Calculated properties

Task: estimate the RPBE on rescaled r2SCAN geometries result for C bound to the Ru vacancy in Al$_{3}$Ru$_{2}$ [I4/mmm, No. 139] (C coordination: 4 Ru + 1 Al, one Al atom shifted from Al site to Ru site) (remark: not checked against measurements).
Answer: ZPE-uncorrected E$_{bind}$(C_i–vacancy) with attraction taken as positive 0.42 eV and E$_{b}$(C–vacancy) for interstitial C (positive = bound, incl. r²SCAN ZPE) 0.44 eV